Calculated properties

Mg₄AgIn₅ (No. 123), (110) face, 9.1 Å slab by DFT (PBEsol) => surface energy σ 0.7 J m-2